Calculated properties

When BiMg2VO6 (Pnma) is calculated with DFT-r2SCAN, the static dielectric constant ε_0 is 12.1. We ran r²SCAN and r²SCAN+rVV10 on 2H-molybdenum(IV) sulfide and found that its static dielectric constant ε_0 is 11.8. Experiment gives MoS2 (P63/mmc) a static permittivity of 15.4 (2H, in the basal plane, infrared reflectivity). When Zn3BeS4 (I-42m) is calculated with DFT-r2SCAN, the static dielectric constant ε_0 is 8.3. We ran r²SCAN and HSE06 on La3FeAlS7 (lanthanum iron aluminum sulfide) (#173) and found that its static dielectric constant ε_0 is 17.7.